First-principles data

Calculations on W2Co3Cu [R-3m] with AM05 yield a density of states N(E) averaged over approximately EF ± 0.2 eV of 1.350 states/eV per atom, an electron spin polarization in an energy window around EF of -10.60 % and a maximum atom-resolved spin moment of 0.350 μB. With r²SCAN, we obtain for MoRu2Ni [P-6m2] a basal-plane ρλ of 5.486 10⁻¹⁶ Ω m² and a ρλ figure of merit for c-axis transport of 6.635 10⁻¹⁶ Ω m². Calculations on lithium nitrate (LiNO3) [R-3c] with r²SCAN yield a volume of 9.4 A^3/atom. Calculations on ScGaAl2N4 [P-42m] (uniaxial strain ε = -4.5% along [001]) with MACE-MPA-0 (machine-learned potential) yield an E_strained − E_unstrained of 10.32 meV per atom and a longitudinal stress in uniaxial tension (+) or compression (−) of -5.458 GPa. Calculations on Cd3Al3Bi3SeS2 [Cm] (fixed Cd3Ga3Bi3SeS2 cell) with HSE yield a calculated band gap of 0.19 eV. Calculations on NbW5 [P-3m1] with r²SCAN yield a density of states N(E) averaged over approximately EF ± 0.2 eV of 0.345 states/eV per atom, a free-carrier plasma energy averaged over all directions of 7.181 eV, a Drude ħω_p (ab-plane component) of 7.208 eV, a Drude plasma frequency for light polarized along c of 7.124 eV, an orientation-averaged ρλ product of 9.426 10⁻¹⁶ Ω m² and a basal-plane ρλ of 9.448 10⁻¹⁶ Ω m². Calculations on ZrTiSi2 [Pmn21] with HSE (remark: doubtful: it includes the strain energy of another functional's geometry) yield an E_f of -0.91 eV atom⁻¹. With r²SCAN+rVV10, we obtain for SnBi4S7 [P-3m1] (+1.2% uniaxial strain along [11-20]) an E_strained − E_unstrained of 0.826 meV per atom and a longitudinal stress in uniaxial tension (+) or compression (−) of 0.858 GPa. With r²SCAN, we obtain for Pb2SnSTe2 [P-3m1] a ρ_calc of 7.290 g/cm3, an average nearest-neighbor distance ⟨dNN⟩ of 3.099 Å, a unit-cell parameter a of 4.453 Å, a lattice parameter c of 10.88 Å and a mean Sn-site bond distance (CN = 6) of 3.170 Å. Calculations on InGaB2N4 [Amm2] (uniaxial strain ε = +2.4% along [010]) with r²SCAN+D3(BJ)-ATM (remark: without LO-TO splitting) yield a highest phonon wavenumber at q = 0 (without LO–TO splitting) of 938 cm-1. Calculations on WMo2S5Te [P3m1] with GFN1-xTB (tight binding) (remark: doubtful: it relaxed to a cell whose proportions differ from the given one's by over 8%) yield a me* of 0.98 m_0. Calculations on BaCo2Sb2 [I4/mmm] with GGA-PBEsol yield a C13 of 51.75 GPa, a C33 of 64.48 GPa, a C44 of 36.08 GPa, a maximum atom-resolved spin moment of 0.855 μB, a νH of 0.290 and an isotropic aggregate VP of 3.772 km s⁻¹. Calculations on CaCo2Si2 [I4/mmm] (uniaxial strain ε = +3% along [110]) with HSE yield a density of states N(E) averaged over approximately EF ± 0.2 eV of 0.224 states/eV per atom, an E_strained − E_unstrained of 10.27 meV per atom and a longitudinal stress in uniaxial tension (+) or compression (−) of 7.330 GPa. Calculations on In5P4As [Imm2] with PET-OMAD-S (machine-learned potential) yield an incompressibility of 63 GPa. Calculations on BaCaAuAg [Amm2] with r²SCAN+SOC yield an E_f of -0.52 eV atom⁻¹. With AM05, we obtain for ZrTi2Pd3Zn6 [Imm2] (remark: doubtful: it includes the strain energy of another functional's geometry) an E_f of -0.43 eV atom⁻¹.